Calculations on a (1 0 0)-oriented surface of tetragonal PuCu₂Si₂ [No. 139] (3.9 Å film) with DFT-PBEsol (remark: not the ground state) yield a net moment of 1.0 μB per atom. Calculations on a (0 1 0)-oriented surface of orthorhombic KNa₂P [No. 59] (9.6 Å film) with PET-OMat-S (machine-learned potential) yield a surface energy of 0.3 J/m². With DFT-PBEsol, we obtain for rhombohedral La₂PtPd [No. 166] an energy of formation of -0.9 eV per atom. Calculations on Sn_Al (next to 12 Ag) in triclinic Ag₇Al₃ [No. 2] (1 in 9) with vdW-DF2 (remark: doubtful: it includes the strain energy of another functional's geometry) yield a substitution energy of 0.6 eV. With DFT-r2SCAN, we obtain for a neutral Pd vacancy in Hf4PdCu [P4/mmm] (54-atom cell) a mean outward shift of the defect site's first shell of neighbours of -0.021 Å and a largest shift of a host atom of 0.039 Å. With DFT-HSE06, we obtain for La2NiCu3Si4 [P-4m2] a density of states within about 0.4 eV of the Fermi level of 0.275 states/eV per atom. With optPBE-vdW, we obtain for V_O⁰ (next to 4 Y) in cubic Y₂Ni₂O₇ [No. 227] (44-atom cell, from the pure elements) (remark: doubtful: it includes the strain energy of another functional's geometry) a defect formation energy of 4.9 eV. Calculations on Pb_Tl in orthorhombic Tl₂PdCl₃Br [No. 38] (1 in 8) with DFT-r2SCAN yield a lattice constant a of 4.162 Å, a lattice constant b of 10.39 Å, a lattice constant c of 10.00 Å, a mean distance from the doped site to its 8 nearest neighbours of 3.096 Å and a change in volume per atom of -2.915 %. With HSE12s, we obtain for a (1 1 0)-oriented surface of orthorhombic La₂RhSn₄ [No. 38] (4.8 Å film) a work function of 3.4 eV. With DFT-HSE06, we obtain for Geᵢ⁰ in tetragonal Ba₅Ge₂Bi [No. 140] (32-atom cell) a density of states within about 0.4 eV of the Fermi level of 0.324 states/eV per atom. With DFT-r2SCAN, we obtain for a (0 0 1)-oriented surface of monoclinic FrVTe₂ [No. 15] (5.6 Å film) a mean distance to the nearest neighbour of 2.904 Å, a distance between the film's outermost nuclei of 4.436 Å and a shortest distance between two atoms of 2.482 Å. With DFT-r2SCAN, we obtain for orthorhombic Nb₃GaC [No. 63] a lattice constant a of 3.289 Å, a lattice constant b of 10.73 Å and a lattice constant c of 8.423 Å. With DFT-r2SCAN, we obtain for monoclinic La₅NO₂Se₂S₂ [No. 12] an energy of formation of -2.8 eV per atom. With DFT-PBEsol, we obtain for a (112̄0)-oriented surface of hexagonal Co [No. 191] (9.7 Å film) a mean distance to the nearest neighbour of 2.295 Å, a distance between the film's outermost nuclei of 7.840 Å and a shortest distance between two atoms of 2.224 Å. Calculations on the (001) surface of K2TlBr3 [Immm] (13.9 Å film) with DFT (LDA) (remark: doubtful: it includes the strain energy of another functional's geometry) yield a surface energy of 0.3 J/m². Calculations on the (10-10) surface of ScZr3Ru4 [R-3m] (5.3 Å film) with DFT-r2SCAN yield a mean distance to the nearest neighbour of 2.580 Å, a distance between the film's outermost nuclei of 3.776 Å and a shortest distance between two atoms of 2.529 Å. With DFT-r2SCAN, we obtain for V_Ba⁰ (12-fold site) in orthorhombic Ba₃SnO [No. 74] (30-atom cell, from the pure elements) a defect formation energy of 1.9 eV. Calculations on V_Rh⁰ (site 2 of 3) in monoclinic Rh₃Cu [No. 12] (32-atom cell, Cu-rich) with r²SCAN+D3(BJ)-ATM yield a defect formation energy of 1.6 eV. With DFT-PBEsol, we obtain for a (0 1 0)-oriented surface of orthorhombic HfO₂ [No. 60] (11.4 Å film) a surface energy of 1.4 J/m². With DFT (LDA), we obtain for Sc4As2PSe [P2/m] a density of states within about 0.4 eV of the Fermi level of 0.294 states/eV per atom. With SCAN0, we obtain for V_S⁰ (site 2 of 2) in orthorhombic Zn₇S₃Te₄ [No. 44] (28-atom cell) a computed widest gap near the Fermi level of 2.471 eV and a computed gap between filled and empty levels of 2.471 eV. Calculations on Lu_Sc in perovskite YScO₃ (1 in 8) with DFT-HSE06 yield a computed widest gap near the Fermi level of 6.280 eV and a computed gap between filled and empty levels of 6.280 eV. In the lab, YScO3 (amorphous) shows a band gap of 6.0 eV (film). Calculations on Heusler Co₂MnGa with SevenNet-0 (machine-learned potential) yield a volume of 12 Å³ per atom. Calculations on a (112̄0)-oriented surface of trigonal Ba₂SH₂ [No. 164] (8.9 Å film) with mTASK yield an ionization potential of 3.8 eV. With r²SCAN+rVV10, we obtain for tetragonal CoPd₂ [No. 139] a density of states within about 0.2 eV of the Fermi level of 0.702 states/eV per atom, a mean Fermi velocity of 4.611 10⁵ m/s, a spin polarisation near the Fermi level of -61.15 % and a largest spin moment on one atom of 2.247 μB. Calculations on Cl_S (next to 1 Cr and 2 In) in a sheet of InCrS₃ (1 in 12) with HSEsol yield an electron affinity of 4.7 eV. With rev-vdW-DF2, we obtain for a (0 1 0)-oriented surface of orthorhombic Ti₂Pt₃ [No. 63] (9.5 Å film) (remark: doubtful: it includes the strain energy of another functional's geometry) a surface energy of 1.9 J/m². Calculations on Y_Sc⁰ (site 3 of 5) in monoclinic Y₃Sc₅N₈ [No. 6] (32-atom cell, from the pure elements) with optB88-vdW (remark: doubtful: it includes the strain energy of another functional's geometry) yield a defect formation energy of 0.5 eV. Calculations on monoclinic In₂AlBSb₄ [No. 8] with BEEF-vdW (remark: doubtful: it includes the strain energy of another functional's geometry) yield an energy of formation of 0.2 eV per atom. With DFT-PBEsol, we obtain for a (101) film of BaCo₂Si₂ (about 11 Å thick (on the ordered crystal's own axes), with Pb for the outermost Si) a density of states within about 0.2 eV of the Fermi level of 0.681 states/eV per atom. With HSE12s, we obtain for Au_Ni in orthorhombic La₄Pt₃Ni [No. 25] (1 in 4) (remark: doubtful: the average over energy may be far from the value at the Fermi level itself, and can even change the other way) a density of states within about 0.4 eV of the Fermi level of 0.661 states/eV per atom. With PET-OMat-S (machine-learned potential), we obtain for a neutral Mn-on-N antisite in Mn6N [C2/m] (28-atom cell, Mn-rich) a defect formation energy of 2.3 eV.